Calculated properties

When rutile TiO2 (film orientation: (001), biaxial strain: +0.5%, SG: I212121) is calculated with r2SCAN+rVV10 (remark: not checked against measurements; its symmetry isn't settled), the E(strained) − E(stress-free) is 2.1 meV per formula unit and the mean biaxial stress (negative if compressive) is 1.9 GPa.